[PBEsol] CuBe₃AlO₅ (R3m), (101̄1)-oriented surface (remark: may be polar): surface formation energy = 1.48 J/m2
[r2SCAN] Li₃Hf₉Ni₃Pd₅PtAl₃Sn₆ (Cm): volumetric mass density = 10.09 g/cm^3